Calculated properties

With PBEsol + a Boltzmann size-effect model, we obtain for AlB2-type ScB2 [P6/mmm] (averaged over orientations, single crystal with fully diffuse surfaces) (remark: not checked against measurements; its bulk resistivity comes from a calculation that missed its lab check) a square-wire resistivity at 295 K (5 nm wide) of 26.6 μΩ cm, a square-wire resistivity at 295 K (10 nm wide) of 16.9 μΩ cm, a square-wire resistivity at 295 K (20 nm wide) of 12.0 μΩ cm and a square-wire resistivity at 295 K (50 nm wide) of 9.14 μΩ cm.
Calculations on an inhibitor layer of benzotriazole (bound by benzotriazole + OH* → C6H4N3* + H2O) on amorphous SiO2 with 4.1 OH per nm² (1.45 nm² cell, 0.7 molecules per nm²) with r2SCAN+rVV10 (remark: one patch of a glass that a learned potential made; the slab has a lower form) yield a highest occupied level of the slab (relative to vacuum) of -6.42 eV and a lowest unoccupied level of the slab (relative to vacuum) of -2.98 eV.
Calculations on H atom transfer from adsorbed COH to the Si-terminated Mo5Si3(110) surface, leaving CO* with rev-vdW-DF2 yield a O-H distance in the transition state (breaking bond) of 1.36 Å, a magnitude of the transition state's imaginary frequency (rigid slab) of 1538 cm-1, a net Bader charge on the adsorbate in the transition state of -0.67 e and a zero-point correction to the forward barrier of -0.19 eV.
With B2GP-PLYP-D3(BJ)//ωB97X-D3(BJ), we obtain for Cl atom loss from gaseous RuCl2Br to form RuClBr (remark: not checked against measurements) a bond dissociation energy at 0 K of 2.53 eV.
With r2SCAN-D4//ωB97X-D3(BJ), we obtain for the gas-phase dissociative electron attachment e⁻ + RhF3 → RhF2⁻ + F (remark: not checked against measurements) a thermochemical threshold energy at 0 K of 0.54 eV.
Calculations on B2 RuAl (grain-boundary-free, perfectly rough surfaces (p = 0), orientationally averaged) with PBEsol + a Boltzmann size-effect model (remark: not checked against measurements; its bulk resistivity comes from a calculation that missed its lab check) yield a square-wire resistivity at 295 K (5 nm wide) of 17.7 μΩ cm, a square-wire resistivity at 295 K (10 nm wide) of 12.0 μΩ cm, a square-wire resistivity at 295 K (20 nm wide) of 9.07 μΩ cm and a square-wire resistivity at 295 K (50 nm wide) of 7.43 μΩ cm.
Calculations on Ti(CH3)Cl3* → Ti(CH2)Cl3* + H* on N/Ti-terminated TiN(100) with harmonic transition-state theory on rev-vdW-DF2 (remark: this method missed its lab check on barriers) yield a log10 of the forward rate constant in s⁻¹ (200 °C) of -1.0, a log10 of the forward rate constant in s⁻¹ (300 °C) of 1.4, a log10 of the forward rate constant in s⁻¹ (400 °C) of 3.1, a log10 of the backward rate constant in s⁻¹ (300 °C, per site at unit coverages) of 9.4 and a log10 of the reaction probability per collision from the gas (300 °C) of 0.0.
With rev-vdW-DF2 on r2SCAN+rVV10 geometries, we obtain for the reaction Mg-O + H2O → Mg-OH + H-O of one molecule with one Mg-O bond in amorphous CaMgSi2O6 network (averaged over 3 representative bonds) (remark: barely checked against measurements; a learned potential made the glass; probably about 0.2 eV too low, to judge by coupled cluster on molecules; the search is unsure in glasses with a metal; at some sites the attacked bond doesn't fully break) a transition-state energy (relative to the free gas and the empty glass) of 1.05 eV.
Calculations on a free-standing (-101) film of 5 cation layers cut from monoclinic (P21/c) ZrO2 (bare) with HSE06 on r2SCAN+rVV10 geometries (remark: not checked against measurements; the k-mesh can miss a band edge) yield an electron affinity (from the bulk band edge, mean of both faces) of 2.37 eV.
Calculations on the reaction Hacac* → acac* + H* on Al-terminated θ-CuAl2(001) (Hacac: acetylacetone (enol), acac: acetylacetonate) with harmonic transition-state theory on optB88-vdW//rev-vdW-DF2 (remark: the same calculation in rev-vdW-DF2 missed its lab check on barriers; the surface itself rearranges) yield a log10 of the backward rate constant in s⁻¹ (300 °C, per site at unit coverages) of 1.8.
With HSE06, we obtain for Co on Si's site in diamond cubic Si [Fd-3m] (net spin 1 μB at charge 0 and 2 μB at charge -1) (remark: may be a broken-symmetry spin state) a transition level above valence band (0/-1) of 0.55 eV and a transition level below conduction band (0/-1) of 0.59 eV. Experimentally, Si (Fd-3m) has a defect level above the valence band of 0.39 eV (for Co, acceptor) and a defect level below the conduction band of 0.39 eV (for Co, single acceptor, substitutional Co, n-type, DLTS and Laplace DLTS).
With transition-state theory on r2SCAN+rVV10, we obtain for the reaction BH* → B* + H* (decomposition of an adsorbed fragment; the group's H moves to a surface Ge atom that is bonded to its site) bridging neighbouring atoms of two dimers in one row (Si and Si) on Si0.5Ge0.5(001)-(2×1) at the Si in-plane lattice parameter (ε = −2.0%), otherwise clean (2.36 nm² slab cell) (remark: this method missed its lab check on barriers; one random arrangement of the alloy; the reference surface relaxed to a lower form; the surface rearranged as it relaxed) a log10 of the rate constant of crossing the barrier in s⁻¹ (400 °C) of -1.2, a log10 of the rate constant of crossing the barrier in s⁻¹ (600 °C) of 2.2, a log10 of the rate constant of crossing the barrier in s⁻¹ (800 °C) of 4.3 and a log10 of the rate constant of crossing the barrier in s⁻¹ (1000 °C) of 5.8.